Computed values

Within CAM-B3LYP, trigonal MnN$_2$O$_2$ (P$\bar{3}$m1) is found to have a calculated band-gap energy of 6.7 eV. Within GGA-PBEsol, rhombohedral ScSbLa$_2$O$_6$ (R3) is found to have a V/N of 14 Å3/atom. tetragonal Sr$_2$ScNbO$_6$ (P4/mbm) was studied in r²SCAN (remark: doubtful), where its hole conductivity effective mass (directional harmonic mean) equals 1.131 m_e. tetragonal MnFePtNi (P4mm) was studied in PET-OMat-S (machine-learned potential) (remark: not the ground state), where its lowest optical phonon frequency at Γ (imaginary shown as negative) equals 129.2 cm^-1.